When the reaction NiCp2 → C10H9Ni* + H* (by C-H scission; NiCp2 = bis(cyclopentadienyl)nickel) on pristine Ru(0001) (1.01 nm² slab cell, gas phase at 10 Pa) is calculated with transition-state theory on r2SCAN+rVV10 (remark: this method missed its lab check on sticking probabilities; crowded by its periodic images), the log10 of the reverse rate constant in s⁻¹ at 250 °C is 6.5 and the log10 of the reactive uptake coefficient at 250 °C is 0.0.
When an O atom (bonded to 1 Ga and 3 Zn at 1.93 to 2.09 Å) in In-Ga-Zn oxide (amorphous, 4:2:3 metal atomic ratio) (sample 1, generated by quenching, no defect introduced) is calculated with DFT (r2SCAN) (remark: such values missed their lab check; a learned potential made the glass), the C_Q (e²qQ/h) of ¹⁷O is 4.33 MHz and the EFG asymmetry parameter η is 0.75.
We ran hybrid DFT (HSE06) on neodymium-doped ZrO₂, monoclinic P21/c polymorph, 12.5% cation-site substitution, 3.12% of O sites vacant as compensation (no applied stress, one SQS realization with cell contents Zr₂₈Nd₄O₆₂) (remark: not checked against measurements) and found that its min(apc, bpc, cpc) is 5.212 angstrom, its second-longest pseudocubic lattice parameter is 5.247 angstrom and its largest of the three pseudocubic cell lengths is 5.364 angstrom.
We ran DFT (r2SCAN) on a W-on-Ni substitution (W(Ni)) in cubic NiSi₂ (nickel disilicide) (#225) (remark: the real crystal may never be dilute in its defects) and found that its Ω_rel (supercell size: 192 sites) is 9.1 Å^3, its separation between the defect atom and its nearest Si neighbour is 2.43 angstrom and its Bader net charge of the tungsten atom forming the defect is -0.31 e.
When the band of the symmetric N-H stretch of hydrogen-bonded NH2 bonded to Hf and Si (one mode per cell) at the reacting site after the step N-H* + Hf(OMe)4 → N-Hf(OMe)3* + MeOH on β-Si₃N₄(0001) with surface densities of 6.0 nm⁻² for NH₂ and 6.0 nm⁻² for NH (simulation cell of 1.5 nm²) is calculated with rev-vdW-DF2 (remark: such values missed their lab check in r2SCAN+rVV10; the product may have lower forms), the harmonic vibrational frequency is 3291 cm⁻¹.
When the gas-phase reaction MoO2Cl2(NMe3) → MoO2Cl2 + NMe3 is calculated with a collision-limit estimate on PBE0-D3(BJ) (remark: not checked against measurements), the common logarithm of an upper bound on the high-pressure-limit rate constant in s⁻¹ at 200 °C is 10.1, the common logarithm of an upper bound on the high-pressure-limit rate constant in s⁻¹ at 300 °C is 11.6 and the common logarithm of an upper bound on the high-pressure-limit rate constant in s⁻¹ at 400 °C is 12.7.
We ran DD-RSH-CAM on a Mn-on-Ge substitution (Mn(Ge)) in zinc-blende Ge₀.₅Si₀.₅ (remark: this method missed its lab check) and found that its highest stable defect charge state is 0.00 e.
When gaseous OsOF3⁻ (singlet, anion of: trifluorooxoosmium) is calculated with ωB97X-D3(BJ), the Hirshfeld charge on Os is 0.28 e, the Hirshfeld charge on O is -0.28 e, the Hirshfeld q_min(F) is -0.36 e and the highest q_Hirshfeld among the F atoms is -0.29 e.
We ran harmonic transition-state theory on RPBE//rev-vdW-DF2 on the reaction CH2N* → CH2* + N* on Ni-terminated δ-Ni2Si(100) (axes b < a < c) and found that its log10 of the forward rate constant in s⁻¹ at 200 °C is -3.6, its log10 of the forward rate constant in s⁻¹ at 300 °C is -0.9, its log10 of the forward rate constant in s⁻¹ at 400 °C is 1.1 and its log10 of the backward rate constant in site⁻¹ s⁻¹ at 300 °C and unit coverages is 5.5.
When Co(CH₂CHCH)(CO)₃ adsorbed on the (111) facet of CoSi₂ with Si as the terminating layer is calculated with rev-vdW-DF2 (remark: this method missed its lab check), the formation energy ΔEf with respect to solid cobalt and gaseous CH₄, H₂O and H₂ is 7.62 eV.
We ran RPBE//r2SCAN+rVV10 on the etch step *Hf + *OH + HF(g) + H2O(g) → *Hf-F + H2O(g) + H2O(g) (HF turning OH into H2O, with H2O as the proton's relay) on aminated (001) monoclinic HfO₂ covered by 3.8 bridging NH₂ and 3.8 bridging OH per square nanometre (cell area 1.06 nm²) (remark: not checked against measurements; the surface is metastable, as it has a lower form) and found that its ΔEco-ads of the two molecules prior to reaction (negative means binding) is -0.22 eV.
When interstitial O near the interface of amorphous HfO2 on amorphous InGaZn4O7 (3.3 Å into the amorphous InGaZn4O7 from interface 1, bonded to 1 O + 2 Zn at charge 0, bonded to 1 Hf + 3 Zn at charge -2) is calculated with HISS (remark: one site in one model; shallow levels aren't counted; includes a wider rearrangement of the stack; the defect moves or rebonds away from this site; its depth differs with its charge), the equilibrium charge state for EF = E_VBM of a-InGaZn₄O₇ is 0.00 e and the stable charge state at the CBM of amorphous InGaZn₄O₇ is -2 e.
We ran DFT (r2SCAN) on O_i defect in amorphous In-Ga-Zn oxide, cation ratio In:Ga:Zn = 5:1:3 (charge 0, as a peroxide ion, with O bonded to Zn at 2.03 Å, In at 2.18 Å, In at 2.65 Å, and O bonded to In at 2.10 Å, In at 2.16 Å) (remark: a learned potential made the glass) and found that its O–O bond length is 1.479 angstrom, its highest harmonic LVM wavenumber of the defect in a rigid host is 892 cm⁻¹ and its average Bader charge of those O atoms is -0.71 e.
We ran ωB97M-V/C-PCM//B3LYP-D4 with no outer waters on the aqueous complexation reaction [Fe(H₂O)₆]³⁺ + Cl⁻ = [FeCl(H₂O)₅]²⁺ + H₂O (remark: the same calculation in ωB97M-V/SMD missed its lab check) and found that its base-10 logarithm of the binding constant K at 25 °C is 16.6.
We ran PBEsol + defect scattering theory on a Cu-on-Sc substitution (Cu(Sc)) in cubic Al₃Sc (scandium trialuminide) (#221) (remark: not checked against measurements) and found that its residual resistivity per atomic percent in the dilute limit is 19.1 μΩ cm per at.%.
When the gas-phase reaction InBr3(PMe3) → InBr3 + PMe3 is calculated with a collision-limit estimate on ωB97M(2)//PBE0-D3(BJ) (remark: not checked against measurements), the common logarithm of an upper bound on the high-pressure-limit rate constant in s⁻¹ at 200 °C is 2.8, the common logarithm of an upper bound on the high-pressure-limit rate constant in s⁻¹ at 300 °C is 5.5 and the common logarithm of an upper bound on the high-pressure-limit rate constant in s⁻¹ at 400 °C is 7.4.
We ran hybrid DFT (HSE06) on a Si dangling bond (backed by three C) near the interface of Al2O3 on 4H-SiC(0001) (0.9 Å into the 4H-SiC from interface 1, the Si face, (0001), of 4H-SiC against Al2O3, total charge 0, reaction: Si• + H2 → Si-H + H) (remark: one path at one site in one model; the end was held apart, and is no minimum; a doubtful saddle; no saddle lies above both ends; this method missed its lab check) and found that its energy of the transition state relative to the final state is 0.00 eV.
We ran DFT (r2SCAN) on the Σ21 (111) twist grain boundary in fcc Ir (remark: not checked against measurements) and found that its work of separation into two free surfaces is 4.18 J/m^2.
We ran rev-vdW-DF2//r2SCAN+rVV10 on the reaction [C4H7O]* + Hf(NMe2)4 → NMe2* + [C4H7O]Hf(NMe2)3* (Hf(NMe2)4 = tetrakis(dimethylamido)hafnium) at a full inhibitor layer of butanal (bound by butanal → C4H7O* + ½ H2; 5.6 per nm²), less one molecule per cell, on TiN(100) (clean surface) (supercell area of 1.78 nm²) (remark: not checked against measurements; an unconfirmed saddle) and found that its transition-state level, with the zero of energy at the separated reactants is 1.32 eV and its activation barrier from the adsorbed state is 1.98 eV.
When the gas-phase reaction [AlMe2(OiPr)]2 → 2 AlMe2(OiPr) is calculated with ωB97M-V//PBE0-D3(BJ) (remark: not checked against measurements), the enthalpy of dissociation at 298 K is 254.4 kJ mol⁻¹, the reaction free energy at 298 K and 1 bar is 187 kJ mol⁻¹, the reaction free energy at 500 K and 1 bar is 143 kJ mol⁻¹ and the reaction free energy at 700 K and 1 bar is 101 kJ mol⁻¹.
We ran DD-PBE0 on r2SCAN geometries on Tl_i in a-SiCN:H ([H] = 39 at.%) (ground-state site in each structural model, averaged over models) (remark: not checked against measurements; the glass is a bond-switching model) and found that its (+/0) level relative to the valence band maximum is 3.50 eV.
We ran RPBE on rescaled r2SCAN geometries on boron trapped by the nickel vacancy in cubic NiAl (nickel monoaluminide) (#221) (remark: not checked against measurements) and found that its log10 of the vacancy concentration per host atom required to trap 50% of the B at 100 °C is -15.1, its log10 of the vacancy concentration per host atom required to trap 50% of the B at 400 °C is -8.8 and its log10 of the vacancy concentration per host atom required to trap 50% of the B at 800 °C is -5.8.
We ran PBE0-D3(BJ) on the gas-phase reaction Al(CH3)ClI → AlCl + CH3I (remark: the same calculation in ωB97M-V missed its lab check on main-group barriers) and found that its enthalpy of activation at 298 K for a single step is 378.1 kJ mol⁻¹ and its activation entropy at 298 K and 1 bar (one step) is -5 J/(mol K).
When m-HfO₂ (space group P21/c) with substitutional La at 6.25% of cation sites and F at 3.12% of anion sites (no applied stress, one SQS realization with cell contents Hf₃₀La₂O₆₂F₂) is calculated with r2SCAN+rVV10, the density ρ is 9.830 g/cm^3 and the effective polar vibrational mode frequency is 327 cm⁻¹.